tetragonal TiNiPd$_{2}$ in P4/mmm, no. 123, under 3 GPa / TM / cell volume per atom 13.4 A^3/atom
monoclinic TiZrS$_{4}$ in Cm, no. 8 / rVV10 / cell volume per atom 21.7 A^3/atom
rhombohedral K$_{2}$LiAs in R3m, no. 160 / HSEsol / cell volume per atom 29.3 A^3/atom
rhombohedral NaBiS$_{2}$ in R$\bar{3}$m, no. 166 / r²SCAN / cell volume per atom 23.9 A^3/atom
BaSnTe in P-6m2 / optB86b-vdW / cell volume per atom 35.0 A^3/atom
cubic SrSc$_{2}$Se$_{4}$ in Fd$\bar{3}$m, no. 227 / r²SCAN / cell volume per atom 28.9 A^3/atom
orthorhombic TiMo$_{2}$Al$_{9}$ in Fmmm, no. 69 / HISS / cell volume per atom 14.9 A^3/atom
orthorhombic Au$_{2}$TeS in Cmc2$_{1}$, no. 36 / AM05 (remark: doubtful: it relaxed to a cell whose proportions differ from the given one's by over 8%) / cell volume per atom 23.2 A^3/atom